| crystal | symmetry | case | functional | remark | result | lab value |
|---|---|---|---|---|---|---|
| VWZr2C4 | R-3m, rhombohedral | at the lattice parameters of VWTi2C4 | PBEsol | - | optical reflectance for 589 nm light 47.34 %; refractive index n (λ = 589 nm) 3.100; extinction coefficient κ (λ = 589 nm) 2.596; refractive index n (λ = 193 nm) 2.308; extinction coefficient κ (λ = 193 nm) 2.315 | - |
| Rb2NaNF6 | Fm-3m | on the lattice of Cs2NaNF6 | evGW0+BSE | - | binding energy of the lowest Q = 0 exciton 2.759 eV; spectral position of the lowest-energy bright exciton 4.056 eV; BSE refractive index at 589 nm 1.677 | - |
| Sr2MgAg4Ga3 | P-4m2, tetragonal | - | PBEsol | - | electronic density of states near the Fermi level (within about 0.2 eV) 0.510 states/eV per atom | - |
| tetragonal PtS | - | - | M06-SX | - | calculated electronic band gap 2.10 eV | optical gap = 0.8 eV (tetragonal, B17, polycrystal) |
| Ba2WInO6 | Fm-3m, cubic | at the lattice parameters of Ba2WAlO6 | PET-MAD-S 1.6 (machine-learned potential) | - | isotropic aggregate VP 6.979 km/s; polycrystalline transverse sound velocity 3.717 km/s; Debye characteristic temperature from elastic data 534.0 K | - |
| Ni6ZnPb | P-6m2, hexagonal | - | RPA@PBEsol | doubtful: it includes the strain energy of another functional's geometry | ΔEf 0.01 eV atom⁻¹ | - |
| LiHg2GaSe4 | I-4, tetragonal | - | PBEsol | - | bulk modulus B 44 GPa | - |
| K2AcBiS4 | P2/m, monoclinic | - | r2SCAN-L | doubtful | me* 0.46 m_e | - |
| Ga7AlTeSe7 | P3m1 | - | DD-RSH-CAM | - | calculated electronic band gap 1.74 eV | - |
| V2MnPd9 | P4/mmm | - | r2SCAN+rVV10 | - | ΔEf -0.32 eV atom⁻¹ | - |
| Na4SrTe2F2 | P4/mmm, tetragonal | - | optB88-vdW | - | me* 0.37 m_e | - |
| CdZn3S2Se2 | Pmm2, orthorhombic | - | PBEsol | - | polycrystalline transverse sound velocity 2.294 km/s; Debye characteristic temperature from elastic data 273.0 K | - |
| CsSnBiBr6 | P-31m | - | SCAN | doubtful: the gap is so narrow that the bands may be crossed or inverted | calculated electronic band gap 0.09 eV | - |
| CdSn2Se3 | Immm, orthorhombic | - | SOGGA | - | electronic density of states near the Fermi level (within about 0.2 eV) 0.122 states/eV per atom | - |
| La4BiS7 | P-4m2, tetragonal | - | PET-OMat-S (machine-learned potential) | - | average volume per atom 24.1 Å^3/atom | - |
| PdNi2B | Cmcm, orthorhombic | +1% (001) biaxial strain, out-of-plane dimension fixed | r²SCAN | - | optical reflectance for 589 nm light 63.60 %; refractive index n (λ = 589 nm) 2.201; extinction coefficient κ (λ = 589 nm) 3.734; refractive index n (λ = 193 nm) 1.523; extinction coefficient κ (λ = 193 nm) 1.772 | - |
| InAgSe2 | P-421m, tetragonal | - | PET-OMat-S+D3(BJ) (machine-learned potential) | - | lowest zone-centre optic mode frequency (negative when imaginary) 24.91 cm-1 | - |
| YGa3 | Pm-3m, cubic | -2% biaxial strain parallel to (001) | r²SCAN | - | calculated electronic band gap 0.00 eV | - |
| CuAu2Sb | Pmmm | - | r2SCAN-L | - | ΔEf 0.18 eV atom⁻¹ | - |
| B2 PdAl | - | - | r²SCAN | - | mass per unit volume 7.792 g/cc; nearest-neighbor distance averaged over all atoms 2.643 Å; a-axis length 3.052 Å; mean bond length between the Al site and its 8 nearest neighbours 2.643 Å | density = 7.812 g/cm³ (cubic, phase stable above 1128 K, X-ray), a = 3.036 Å (β) |
| Pt3O8 | R-3, rhombohedral | -1% biaxial strain parallel to (0001) | TM | - | average volume per atom 10.4 Å^3/atom | - |
| Mn13CoIr2 | P4/mmm, tetragonal | - | MACE-MPA-0 (machine-learned potential) | - | C44 136.7 GPa; Poisson's ratio (Voigt–Reuss–Hill average) 0.212; isotropic aggregate VP 5.035 km/s; polycrystalline transverse sound velocity 3.044 km/s; Debye characteristic temperature from elastic data 441.6 K | - |
| Cs3TcO4 | I-42m, tetragonal | - | PBEsol | - | calculated min. direct gap 1.261 eV | - |
| NaFeH3 | P63/mmc | spins parallel | HSE06 | - | calculated electronic band gap 0.00 eV | - |